First-principles data

Mg at the Σ5 (210)[001] symmetric tilt grain boundary in fcc Rh, sitting substitutionally on Rh positions, solute excess counted as 6.19 solute atoms per nm² / DFT (r2SCAN) / shortest Mg-Rh contact: 2.79 Å / magnesium solute charge by Bader partitioning: 1.60 e / increase in normal expansion over the pure, solute-free grain boundary: 0.17 Å